First-principles data

Compound & Space group & System & Method & Remark & Result \\
\hline
WC-type TaN & - & biaxial ε$_{∥}$ = +1.5%, (0001) plane & PBE+SOC & - & density of states within about 0.2 eV of the Fermi level 0.023 states/eV per atom \\
KSrHfBiO$_{6}$ & F$\bar{4}$3m & biaxial ε$_{∥}$ = -1.5%, (111) plane & DFT (PBE) & - & lattice constant a 8.303 Å; density 7.084 g/cm³; mean distance to the nearest neighbour 2.224 Å; shortest distance from Sr to its first shell of neighbours 2.851 Å; longest distance from Sr to its first shell of neighbours 3.077 Å; strain normal to the (111) plane 1.305 % \\
1T-HfSe2 & P-3m1 & +1% biaxial strain in the (0001) plane & r²SCAN+rVV10 & - & hole mass (harmonic mean over directions) 0.562 m_e; energy relative to the unstrained cell 2.193 meV/atom; mean in-plane stress, positive in tension 1.439 GPa \\
ordered CdS$_{0.75}$Se$_{0.25}$ & P3m1 & biaxial ε$_{∥}$ = -0.5%, (0001) plane & GLLB-SC & - & hole mass (harmonic mean over directions) 0.424 m_e \\
monoclinic NaOH & P2$_{1}$/m & - & PET-OMAD-S (machine-learned potential) & without LO-TO splitting & top optical phonon 3667 cm⁻¹ \\
ordered WS$_{1.75}$Se$_{0.25}$ & Pm & - & GFN1-xTB (tight binding) & - & hole mass (harmonic mean over directions) 0.677 m_e \\
Ni$_{3}$Sn$_{2}$Sb$_{2}$ & C2/m & sheared by +1.5% between the [010] and [100] axes & AM05 & - & density of states within about 0.2 eV of the Fermi level 0.433 states/eV per atom \\
AuAgSn8 & C222 & -1.5% biaxial strain in the (001) plane & DFT (PBE) & - & computed band gap 0.00 eV \\
rhombohedral perovskite KNbO$_{3}$ & - & - & DFT-LDA & - & mean electron mass 0.46 electron masses \\
PtNiGeSi & P2$_{1}$/m & sheared by +6.75% between the [001] and [010] axes & r2SCAN meta-GGA & - & density of states within about 0.2 eV of the Fermi level 0.350 states/eV per atom \\
VTiCN & Cm & - & DFT (PBEsol) & - & energy of formation -1.20 eV per atom \\
GeSb2Se4 & - & sheet, -1% uniaxial strain in its plane, at right angles to a shortest lattice vector & HSEsol & doubtful & electron affinity 4.76 eV \\
PbSi$_{5}$C$_{3}$Ge$_{3}$ & Cm & - & DFT-LDA & - & density of states within about 0.4 eV of the Fermi level 0.188 states/eV per atom \\
Mg6CdZnSe8 & Cmmm & - & MACE-MPA-0 (machine-learned potential) & - & energy of formation -1.04 eV per atom \\
Li2TaNbSe6 & R3 & - & DFT-LDA & - & computed smallest direct gap 0.394 eV \\
Ag$_{5}$CuSn$_{2}$ & Pmm2 & -3% equibiaxial strain in (010), other strain components zero & DFT (PBE) & doubtful & energy relative to the unstrained cell 21.58 meV/atom \\